Within DFT-HSE06, Au2Cu3NiIn2 (Amm2) is found to have a ΔE_f of -0.1 eV/atom.
Au2Cu (Cmmm) was studied in DFT-r2SCAN, where its ΔE_f equals 0.0 eV/atom.
Within rev-vdW-DF2, MoSn2SSe5 (P3m1) is found to have a ΔE_f of -0.3 eV/atom.
Mg5Mn2Se3Te4 (R3m) was studied in PET-OMat-S+D3(BJ) (machine-learned potential), where its ΔE_f equals -0.8 eV/atom.
FeRhAl2 (P4/mmm) was studied in DFT (LDA) (remark: doubtful: it includes the strain energy of another functional's geometry), where its ΔE_f equals -0.8 eV/atom.
HfZrSiSe6 (P3m1) was studied in LAK (remark: doubtful: it includes the strain energy of another functional's geometry), where its ΔE_f equals -0.4 eV/atom.
SrGeN2O8 (C2/m) was studied in MACE-MPA-0 (machine-learned potential), where its ΔE_f equals -0.9 eV/atom.
Within r2SCAN+rVV10, Co2Pt2CuRu2 (Pm) (remark: doubtful: it includes the strain energy of another functional's geometry) is found to have a ΔE_f of 0.2 eV/atom.
Within r2SCAN+rVV10, TiW2NiSi4 (Pm) is found to have a ΔE_f of -0.2 eV/atom.
Within SOGGA, SnPt3S8 (C2/m) (remark: doubtful: it includes the strain energy of another functional's geometry) is found to have a ΔE_f of -0.4 eV/atom.
Within BEEF-vdW, In3GaAl3As7 (R3m) (remark: doubtful: it includes the strain energy of another functional's geometry) is found to have a ΔE_f of -0.3 eV/atom.
PdNb2O6 (C2/m) was studied in DFT-HSE06, where its ΔE_f equals -2.1 eV/atom.
Sc3In3Sb2Se4 (P-1) was studied in PET-OMat-S (machine-learned potential), where its ΔE_f equals -0.9 eV/atom.
Within RPA@r2SCAN, CaLi4P2 (R-3m) (remark: doubtful: it includes the strain energy of another functional's geometry) is found to have a ΔE_f of -1.0 eV/atom.
Within DFT-HSE06, HfIr2Cu (P4/mmm) (remark: doubtful: it includes the strain energy of another functional's geometry) is found to have a ΔE_f of -0.7 eV/atom.
Within DFT-PBEsol, Ge3Sn6C (R3m) is found to have a ΔE_f of 0.3 eV/atom.
Within BEEF-vdW, Sr2BaBN3 (P4/mmm) is found to have a ΔE_f of -0.9 eV/atom.
Within DFT-HSE06, RhTi4Al5 (P4/mmm) is found to have a ΔE_f of -0.6 eV/atom.
Co2O3 (Ia-3) was studied in vdW-DF-C09, where its ΔE_f equals -1.2 eV/atom.
Cd8GaSi (P1) was studied in AM05 (remark: doubtful: it includes the strain energy of another functional's geometry), where its ΔE_f equals 0.1 eV/atom.
Within DFT-r2SCAN, TaMoIr2Co4 (Cmmm) (remark: doubtful: it includes the strain energy of another functional's geometry) is found to have a ΔE_f of -0.2 eV/atom.
CsHgTlCl6 (P312) was studied in DFT-PBEsol, where its ΔE_f equals -1.0 eV/atom.
Mn3FeGe2F12 (C2) was studied in DFT-PBEsol, where its ΔE_f equals -2.1 eV/atom.
Within DFT (LDA), PuSb (P4/mmm) is found to have a ΔE_f of -0.6 eV/atom. As measured, PuSb (Fm-3m) has a formation enthalpy of -150 kJ/mol (298 K).